{"compound": "cubic Si3GeC4", "space_group": "P-43m, cubic", "system": "lithium atom occupying a germanium lattice site, 1-in-4 replacement", "method": "HSEsol", "calculated width of the largest electronic gap close to E_F [eV]": 0.916, "calculated energy gap between occupied and unoccupied states [eV]": 0.769, "net spin magnetic moment per cell [μB]": 2.999, "largest on-site spin moment [μB]": 0.306}
{"compound": "Zn3CdTe4", "space_group": "P-43m", "method": "bond-order (force field)", "excess enthalpy over a mechanical mixture of F-43m ZnTe and F-43m CdTe [meV atom⁻¹]": 3.573}
{"compound": "α-cristobalite SiO2", "space_group": "P41212", "system": "(001) surface, 8.8 Å film", "method": "PBEsol", "CBM depth below vacuum [eV]": 4.4, "measured": "SiO2 (amorphous): electron affinity = 0.9 eV (300 K, approximate)"}
{"compound": "orthorhombic TaNbAsP", "space_group": "Imm2, orthorhombic", "system": "(0 1 0)-oriented surface, thickness t = 10.2 Å", "method": "PBE", "density of states N(E) averaged over approximately E_F ± 0.2 eV [states/eV per atom]": 0.527}
{"compound": "NiAl", "space_group": "R-3m", "system": "under +1.6% of biaxial strain in the (0001) plane ({111} on the underlying cubic axes)", "method": "PBEsol", "density of states N(E) averaged over approximately E_F ± 0.4 eV [states/eV per atom]": 0.500}
{"compound": "ScTiN2", "space_group": "Pmmn", "system": "Zr substituting for Ti, 1 in 8", "method": "PBE", "a-axis length [angstrom]": 3.101, "unit-cell edge length b [angstrom]": 4.403, "length of lattice vector c [angstrom]": 6.236, "average bond length at the dopant site (6 nearest neighbors) [angstrom]": 2.216, "volume change per atom [%]": 1.807}
{"compound": "tetragonal TiCu2Al", "space_group": "P4mm, tetragonal", "method": "PW91", "density of states N(E) averaged over approximately E_F ± 0.2 eV [states/eV per atom]": 0.652, "avg. Fermi velocity v_F [10⁵ m/s]": 3.599}
{"compound": "rhombohedral CaTi4P6O24", "space_group": "R-3, rhombohedral", "system": "neutral titanium interstitial, cell size N_atoms = 35", "method": "r2SCAN", "remark": "doubtful", "net spin magnetic moment per cell [μB]": 0.377, "largest on-site spin moment [μB]": 1.526}
{"compound": "GeSe", "system": "sheet", "method": "PBEsol", "valence band maximum below the vacuum level [eV]": 4.6}
{"compound": "rhombohedral YAlO3", "space_group": "R-3c, rhombohedral", "system": "(11-20)-oriented surface, thickness t = 10.6 Å", "method": "PBE", "surface energy [J/m2]": 1.2}
{"compound": "3R-NbS2", "system": "nanosheet, 4-layer slab", "method": "PBE+D3(BJ)", "work function [eV]": 6.1}
{"compound": "monoclinic La4S5O", "space_group": "Cm, monoclinic", "system": "(0 1 0)-oriented surface, thickness t = 4.3 Å", "method": "PBE", "CBM depth below vacuum [eV]": 2.8}